Simulation summary

Q: What does transition-state theory on ωB97M-V//r²SCAN+rVV10 give for the reaction [C4H7O2]* + HfCl4 → Cl* + [C4H7O2]HfCl3* at a full inhibitor layer of butanoic acid (bound by nPrCOOH + OH* → C4H7O2* + H2O; 5.0 per nm²) on amorphous HfO₂ surface with an OH density of 6.7 nm⁻² (1.19 nm² surface unit cell, gas-phase pressure of 10 Pa) (remark: not checked against measurements; a higher saddle may lie on the way; an unconfirmed saddle; one patch of a glass that a learned potential made; with estimated vibrations)?
A: The decadic logarithm of the rate coefficient in s⁻¹ for reaction out of the adsorbed state at 250 °C is 6.7.

Task: estimate the transition-state theory on rev-vdW-DF2//r²SCAN+rVV10 result for the reaction [C5H4N]* + MoO2Cl2 → Cl* + [C5H4N]MoO2Cl* at a full inhibitor layer of pyridine (bound by pyridine → C5H4N* + ½ H2; 4.5 per nm²) on bare TiN(100) surface (1.78 nm² surface unit cell, gas-phase pressure of 10 Pa) (remark: not checked against measurements; from a constrained structure, not a true saddle; the adsorbed precursor is ionized, so this holds only at about one per cell; the top may be a constrained point on the way into the layer; with estimated vibrations).
Answer: decadic logarithm of the rate coefficient in s⁻¹ for reaction out of the adsorbed state at 400 °C -6.3

Q: What does transition-state theory on rev-vdW-DF2//r²SCAN+rVV10 give for the reaction [C8H17S]* + Ru(tmm)(CO)3 → [C8H17S]Ru(tmm)(CO)2* + CO (Ru(tmm)(CO)3 = tricarbonyl(trimethylenemethane)ruthenium) at a full inhibitor layer of 1-octanethiol (bound by OctSH → C8H17S* + ½ H2; 6.1 per nm²) on clean Cu(111) surface (1.48 nm² surface unit cell, gas-phase pressure of 10 Pa) (remark: not checked against measurements; from a constrained structure, not a true saddle; with estimated vibrations)?
A: The decadic logarithm of the rate coefficient in s⁻¹ for reaction out of the adsorbed state at 250 °C is -78.6.

Task: estimate the transition-state theory on HSE06-D3(BJ)//r²SCAN+rVV10 result for the reaction O-[C3H9Si]* + Ru(EtCp)2 → O-Ru(EtCp)* + [C3H9Si]EtCp (Ru(EtCp)2 = bis(ethylcyclopentadienyl)ruthenium) at a full inhibitor layer of (dimethylamino)trimethylsilane (bound by SiMe3(NMe2) + H* → SiC3H9* + C2H7N; 2.8 per nm²), less one molecule per cell, on wurtzite-type CoO(0001) surface with a bridging OH coverage of 5.7 nm⁻² (model of the native oxide of Co) (1.40 nm² surface unit cell, gas-phase pressure of 10 Pa) (remark: not checked against measurements; a higher saddle may lie on the way; from a constrained structure, not a true saddle; with estimated vibrations).
Answer: decadic logarithm of the rate coefficient in s⁻¹ for reaction out of the adsorbed state at 250 °C -30.8

Q: What does transition-state theory on rev-vdW-DF2//r²SCAN+rVV10 give for the reaction [C4H9O3P]H* + Hf(MeCp)2Me(OMe) → [C4H9O3P]Hf(MeCp)2(OMe)* + CH4 (Hf(MeCp)2Me(OMe) = methoxo(methyl)bis(methylcyclopentadienyl)hafnium) at a full inhibitor layer of butylphosphonic acid (bound by BuPO3H2 + OH* → PC4H10O3* + H2O; 3.4 per nm²) on amorphous SiO2 with 4.1 OH per nm² (1.45 nm² cell, gas at 10 Pa) (remark: not checked against measurements; from a constrained structure, not a true saddle; one patch of a glass that a learned potential made; the slab has a lower form; the top may be a constrained point on the way into the layer; with estimated vibrations)?
A: The decadic logarithm of the rate coefficient in s⁻¹ for reaction out of the adsorbed state at 250 °C is -2.9 and the base-10 logarithm of the reactive sticking coefficient, 250 °C is -14.6.

Task: estimate the transition-state theory on optB88-vdW//r²SCAN+rVV10 result for the reaction Mo(PhEt)* + H2 → MoH(PhEt)* + H* (with that H on an atom that held the fragment) on amorphous WO3 with 4.1 OH per nm² (a model of tungsten's native oxide), carrying the product of Mo(PhEt)2 → Mo(PhEt)* + PhEt (1.46 nm² cell, gas at 10 Pa) (remark: not checked against measurements; a higher saddle may lie on the way; a lower path may exist; a spin crossing wasn't calculated; one patch of a glass that a learned potential made; the precursor's own reaction is doubtful; with estimated vibrations).
Answer: decadic logarithm of the rate coefficient in s⁻¹ for reaction out of the adsorbed state at 250 °C 3.6

Q: What does transition-state theory on rev-vdW-DF2//r²SCAN+rVV10 give for the reaction [C6H5N]* + Hf(NMe2)4 → NMe2* + [C6H5N]Hf(NMe2)3 (Hf(NMe2)4 = tetrakis(dimethylamido)hafnium) at a full inhibitor layer of aniline (bound by aniline → C6H6N* + ½ H2; 4.0 per nm²), less one molecule per cell, on Ru(0001) + (2×2)-O_hcp at θ = 1/4 (1.76 nm² surface unit cell, gas-phase pressure of 10 Pa) (remark: not checked against measurements; the top may be a constrained point on the way into the layer; with estimated vibrations)?
A: The decadic logarithm of the rate coefficient in s⁻¹ for reaction out of the adsorbed state at 250 °C is -15.5.

Q: What does transition-state theory on ωB97M-V//r²SCAN+rVV10 give for the reaction O-[C3H9Si]* + InCp → O-In* + [C3H9Si]C5H5 (InCp = (cyclopentadienyl)indium) at a full inhibitor layer of (dimethylamino)trimethylsilane (bound by SiMe3(NMe2) + H* → SiC3H9* + C2H7N; 2.7 per nm²), less one molecule per cell, on amorphous Al₂O₃ surface with an OH density of 7.2 nm⁻² (1.11 nm² surface unit cell, gas-phase pressure of 10 Pa) (remark: not checked against measurements; one patch of a glass that a learned potential made; the slab has a lower form; with estimated vibrations)?
A: The decadic logarithm of the rate coefficient in s⁻¹ for reaction out of the adsorbed state at 250 °C is -11.4.